Simulation summary

Within r2SCAN+D3(BJ)-ATM, ordered W₀.₂₅Mo₀.₇₅N in No. 10 (under biaxial strain of -1.2% in the (010) plane) is found to have a computed band gap of 0.00 eV.
Nb1 O6 Sb1 Sn2 in No. 25 was studied in HSE06@PBE, where its computed band gap equals 1.80 eV.
Within LDA, 2H-PbI2 in P-3m1 (-3.6% biaxial strain in the (0001) plane, other dimensions held) is found to have a computed band gap of 1.99 eV. When unstrained PbI2 (hexagonal, P-3m1) is measured, the band gap is 2.32 eV (298 K).
Li8CoO6 in P63cm was studied in PBE (remark: doubtful), where its computed band gap equals 0.55 eV.
Within PW91, TaMoS2Se2 in P3m1 (-3% biaxial strain in the (0001) plane) is found to have a computed band gap of 0.00 eV.
RuCo2Si6 in Immm was studied in RPBE, where its computed band gap equals 0.00 eV.
brownmillerite Sr2In2O5 in Ima2 (+0.8% uniaxial strain along [100]) was studied in HSE06@PBE, where its computed band gap equals 2.26 eV.
Within PBEsol, Pt4Ge3Si3 in P-6m2 (+1% uniaxial strain along [11-20]) is found to have a computed band gap of 0.00 eV.
Ca1 Hf3 La1 Li1 O9 in No. 156 was studied in PBE, where its computed band gap equals 3.49 eV.
Ag1 I3 Na2 in No. 164 was studied in r2SCAN, where its computed band gap equals 3.12 eV.
ordered GaP₀.₇₅As₀.₂₅ in No. 38 (ε_[100] = +0.75%, uniaxial) was studied in HSE06@PBE, where its computed band gap equals 2.04 eV. In experiments on GaP0.75As0.25 (alloy, F-43m), the band gap is 2.12 eV (300 K, indirect, single-crystal epitaxial film, optical measurement).
Ge1 I6 Sr1 Tl2 in No. 123 (pressure: 1.5 GPa) was studied in HSEsol, where its computed band gap equals 1.73 eV.
Re1 S2 Se2 W1 in No. 187 (under biaxial strain of -1.6% in the (112̄0) plane) was studied in rev-vdW-DF2, where its computed band gap equals 0.00 eV.
BaSrCa2Ti4O12 in I4/mmm was studied in r2SCAN, where its computed band gap equals 2.26 eV.
Within LDA, A-type Y₂O₃ (+4.5% shear deformation between [112̄0] and [0001]) is found to have a computed band gap of 4.07 eV. Experimentally, unstrained Y2O3 (Ia-3) has a band gap of 5.5 eV.
ordered In₀.₂₅Al₀.₇₅Sb in No. 25 (under biaxial strain of -2.25% in the (100) plane) was studied in PBE+D3(BJ), where its computed band gap equals 0.72 eV.